According to OFR2, Ag7In in Fmmm, orthorhombic has a density of states within about 0.2 eV of the Fermi level of 0.282 states/eV per atom.
According to GGA-PBEsol, Zr5MnSb3 in P63/mcm (spins ferromagnetic) has a formation energy of -0.6 eV/atom.